crystal, symmetry, system, functional, remark, result
wurtzite GaN with Sc on 8.33% of the cation sites, -, "(0001) film at +3% biaxial strain, one quasi-random Ga44Sc4N48 cell", r2SCAN+rVV10, not checked against measurements, square of the thickness-mode electromechanical coupling factor kt 7.0 %
"dehydrated a-SiO2 (strained, exposed Si sites, 1.4 free OH nm⁻²)", -, "C atom (in C4H10N; bonded to 3 H and C; one of 2 alike) of reacted SiH2(NEt2)2 (split into C4H12NSi (on O) and C4H10N (on Si)), 0.69 nm⁻² coverage", r2SCAN ΔSCF on r2SCAN+rVV10 geometries, "its lab check passed, but had no case like this; one small patch, and a learned potential made the glass; the surface is metastable, as it has a lower form; other products may be lower", "C 1s core-level binding energy (CLBE, from the surface's pre-adsorption vacuum level, aligned to one measured peak) 290.22 eV"
H interstitial near the Al2O3/GaN(0001) interface, -, "z = 0.6 Å into the a-Al2O3 from interface 1, GaN Ga face (0001) against amorphous Al2O3, coordination 1 O (q = +1) and 1 Al (q = -1)", TASK, one site in one model; shallow levels aren't counted; its depth differs with its charge, charge state with minimum formation energy at the GaN VBM 1 e; stable charge state for the Fermi level at the GaN conduction band minimum -1 e
"GaMe3 adsorbed on fluorinated β-Ga2O3(010), with 2.9 terminal F and 8.7 bridging F per nm²", -, "molecular adsorbate, areal density 0.73 nm⁻²", r2SCAN+rVV10, "partly dissociated, with a bond stretched by over 18%; the surface is metastable, as it has a lower form; at best metastable, as a reacted form is lower in r2SCAN+rVV10", net QTAIM charge of the adsorbate 0.37 e; vacuum-level change caused by the adsorbate -1.23 eV
thermal ALD TaSi2 film grown on the Si-terminated (10-12) face of TaSi2 by pulsing Ta(C5H5)(CO)4 first and SiH4 second, -, "doses: 10 Pa for 2 s then 100 Pa for 10 s, with 5 s purges", a mean-field microkinetic model on RPBE//rev-vdW-DF2 (worse than guessing on published processes), "this model missed its lab check; the model has no sink for the precursor's carbon, so any that stays limits growth; saturation is unsure, as dense layers rebuild the surface; no growth of TaSi2; that may be false, as this functional puts deposition too far uphill", net number of Si atoms deposited per unit area per cycle at 100 °C 0.00 atoms/nm²; net number of Ta atoms deposited per unit area per cycle at 100 °C 0.00 atoms/nm²; net number of Si atoms deposited per unit area per cycle at 200 °C 0.00 atoms/nm²; net number of Ta atoms deposited per unit area per cycle at 200 °C 0.00 atoms/nm²; net number of Si atoms deposited per unit area per cycle at 300 °C 0.00 atoms/nm²; net number of Ta atoms deposited per unit area per cycle at 300 °C 0.00 atoms/nm²
In2O3 in the amorphous state, -, "O atom (bonded to 4 In at 2.15 to 2.27 Å), sample 3, generated by quenching, no defect introduced", r2SCAN with semicore states, such values missed their lab check; a learned potential made the glass, oxygen-17 quadrupolar coupling C_Q -1.70 MHz
elementary step Mo(PF3)3* + * → Mo(PF3)2* + PF3* on Mo(110), -, -, RPBE//rev-vdW-DF2, this method puts whole depositions too far uphill, ΔE_rxn (species adsorbed separately) -1.03 eV
N dopant at the O site of amorphous Ga-Zn-O with cation ratio Ga:Zn = 1:5, -, "3-fold O site, pre-defect distances 1.80/1.82 Å to Ga and 1.96 Å to Zn", DD-PBE0, "a learned potential made the glass; not checked against measurements, and a related check on crystals missed; a single hole may be bound too weakly; one site in one model; includes a lasting rearrangement of the glass", effective correlation energy U 1.11 eV
the gas-phase dissociative electron attachment e⁻ + GaCl2(AsH3) → GaCl(AsH3) + Cl⁻, -, -, B2GP-PLYP-D3(BJ)//ωB97X-D3(BJ), not checked against measurements, thermochemical threshold Eth(0 K) -1.25 eV
tetragonal (P42/nmc) ZrO2 with La on 6.25% of the cation sites and V on 6.25% of the cation sites, -, "stress-free, one quasi-random Zr28La2V2O64 cell", r²SCAN, "the same calculation in r2SCAN+rVV10 missed its lab check; the tetragonal cell is distorted, and is tetragonal only on average", "mean static k value at fixed strain 40.0; lowest eigenvalue of the clamped static dielectric tensor 24.5; intermediate principal low-frequency dielectric constant at constant strain, ionic plus electronic 46.9; largest principal static εr at constant strain 48.6"
otherwise H-covered Si(110), -, "reaction Si3H8(g) → Si3H7* + H* (dissociative adsorption) at two bonded surface atoms (bare Si and bare Si), 1.25 nm² cell", transition-state theory on HSE06-D3(BJ)//r2SCAN+rVV10 with a CCSD(T) cluster correction, r2SCAN+rVV10 missed its lab check on barriers, base-10 logarithm of the forward reaction rate (s⁻¹ per vacant site) for the gaseous reactant at 1 Torr and 400 °C 0.6; base-10 logarithm of the forward reaction rate (s⁻¹ per vacant site) for the gaseous reactant at 1 Torr and 600 °C 0.5; base-10 logarithm of the forward reaction rate (s⁻¹ per vacant site) for the gaseous reactant at 1 Torr and 800 °C 0.5; base-10 logarithm of the forward reaction rate (s⁻¹ per vacant site) for the gaseous reactant at 1 Torr and 1000 °C 0.5; decadic logarithm of the unimolecular rate constant (s⁻¹) for reaction of the adsorbed complex at 400 °C 8.3; decadic logarithm of the unimolecular rate constant (s⁻¹) for reaction of the adsorbed complex at 600 °C 9.2
yttrium-doped wurtzite AlN (33.3% of cation sites), -, "(0001) film, equibiaxial strain -1%, one SQS realization (Al32Y16N48), single polarization domain", LDA, not checked against measurements, "piezoelectric tensor element e33 2.09 C/m²; piezoelectric tensor element e31 -0.90 C/m²; piezoelectric tensor element e15 -0.54 C/m²; e31,f piezoelectric coefficient of a substrate-clamped film -2.10 C/m²"
HfZrO4, Pc, "Mg on Hf's site, polar orthorhombic phase, Hf and Zr in alternate (001) planes, charge -1, spin 1/2, about C1 symmetry, nucleus: O with 1 Hf at 2.06 Å and 2 Zr at 2.06 to 2.16 Å, 2.83 Å from the atom with the most spin", HSE, -, principal component of A(¹⁷O) with the smallest absolute value -0.69 MHz; ¹⁷O HFC principal value Aii (second largest in magnitude) -0.82 MHz; largest-magnitude principal value of the ¹⁷O hyperfine tensor -10.2 MHz; core contribution to the ¹⁷O Fermi contact term 2.36 MHz
"a-C:H (36 at.% H, C96H54)", -, "reaction C=C + HF → C(F)-CH of one molecule with one C=C bond, at one 1.34 Å bond picked as typical, with the attacked C bonded to 3 C, and the double bond's other C to 1 H and 2 C at angles of 118° and 118° to the bond", rev-vdW-DF2 on r2SCAN+rVV10 geometries, "barely checked against measurements; the glass is a bond-switching model; probably about 0.2 eV too low, to judge by coupled cluster on molecules", E(TS) − E(free molecule) − E(empty glass) 1.85 eV; activation energy relative to the molecule's lowest-energy state next to the bond 0.74 eV
gas-phase dissociative ionization e⁻ + MoCl5(NHtBu) → MoCl4(NHtBu) + Cl⁺ + 2 e⁻, -, -, ωB97M-V//ωB97X-D3(BJ), not checked against measurements; the neutral has a lower form, thermochemical threshold Eth(0 K) 13.95 eV
"(Mg, Ta) co-doped rutile TiO2 with 1 Mg and 2 Ta on Ti sites in 16 formula units", -, "stress-free Cm structure, most stable atomic arrangement found", r2SCAN+rVV10, not checked against measurements; the rutile cell can't hold a distortion that may lower it, O character of the VBM 0.98; Ti weight at the conduction band minimum (CBM) 0.89; O weight at the conduction band minimum (CBM) 0.05; Ta weight at the conduction band minimum (CBM) 0.05
tantalum carbide (TaC), "Fm-3m, #225", "N at an interstitial site, energetically favored site, nitrogen surrounded by 1 C, supplied by NH3 decomposition giving off H2", RPBE on rescaled r2SCAN geometries, not checked against measurements, heat of solution without zero-point correction 5.09 eV; dissolution energy with r2SCAN zero-point correction 4.73 eV
"vacancy-compensated Ga-doped Pca2₁ ZrO2, Ga on 6.25% of cation sites and vacancies on 1.56% of O sites", -, "film orientation (001), -2% biaxial strain, Zr30Ga2O63 simulation cell, one quasi-random structure", r2SCAN+rVV10, -, average Bader charge per Ga atom 2.02 e; average Bader charge per Zr atom 2.68 e; average Bader charge per O atom -1.34 e
"Ti adatom on free-standing 1H-WSe2 monolayer with a WSe_3 vacancy cut from the upper face, one W removed with three of its Se neighbours", -, -, HSE06+rVV10 on r2SCAN+rVV10 geometries, the same calculation in r2SCAN+rVV10 missed its lab check, "E_ads at the most favorable site, referenced to the isolated atom, positive for binding 6.43 eV; ΔETS for atom permeation, referenced to the gas-phase atom -6.31 eV; ΔE at the most stable site, relative to an adatom on the defect-free sheet -5.06 eV; ΔETS for passing through the sheet (ref. adatom on pristine sheet) -4.95 eV"
TiF3 adsorbed on Si-terminated C49-TiSi2(021) (axes a < c < b), -, -, rev-vdW-DF2, the surface itself rearranges, nearest surface Si distance from adsorbate Ti 2.53 Å; shortest bond from adsorbate Ti to surface Ti 3.07 Å; nearest surface Ti distance from adsorbate F 1.98 Å; longest Ti–F bond in the adsorbed species 2.00 Å
amorphous In-Ga-O with In:Ga = 1:2, -, "O atom (bonded to 3 Ga; 3.26 Å from the defect) at interstitial H (charge -1; as H on metal; nearest metals In at 1.9 Å, In at 1.9 Å, Ga at 2.7 Å, Ga at 2.8 Å and Ga at 3.3 Å)", HSE06 on r2SCAN geometries, such values missed their lab check; a learned potential made the glass; usually not the lowest form at this charge, oxygen-17 quadrupolar coupling C_Q 6.93 MHz
the reaction Ir(CH3C(O)CHC(CH2)O)(acac)2* → Ir(acac)2* + CH3C(O)CHC(CH2)O* on Al/Ir-terminated IrAl(110), -, acac: acetylacetonate, optB88-vdW//rev-vdW-DF2, "the same calculation in rev-vdW-DF2 missed its lab check; the barrier may be far too high, as the path may not begin at the reactant's lowest pose; only an estimate, as no saddle converged", activation energy from the adsorbed reactant 0.28 eV
the reaction H2O* + F* → HF* + OH* on W(110), -, -, harmonic transition-state theory on rev-vdW-DF2, this method missed its lab check on barriers; a lower minimum lies just before the saddle, "lg(kf/s⁻¹) at 200 °C, site-normalised, unit coverages 8.2; lg(kf/s⁻¹) at 300 °C, site-normalised, unit coverages 9.0; lg(kf/s⁻¹) at 400 °C, site-normalised, unit coverages 9.5"
isolated system of one neutral hydrogen atom and one neutral tungsten atom, -, "lowest state found, positive when the dipole vector (− to +) points toward W", scalar-relativistic r2SCAN, -, dipole moment at a separation of 0.7 Å 0.29 D; dipole moment at a separation of 0.8 Å 0.52 D; dipole moment at a separation of 0.9 Å 0.72 D; dipole moment at a separation of 1 Å 0.90 D; dipole moment at a separation of 1.1 Å 1.05 D; dipole moment at a separation of 1.2 Å 1.18 D